Calculated properties

At the r2SCAN meta-GGA level, Mo2PbBaO6 in Fm-3m (remark: doubtful: the cell and its end members may not have kept one structure) shows a mixing energy relative to BaMoO3 and PbMoO3 in the Pm-3m structure of 0.210 meV per atom.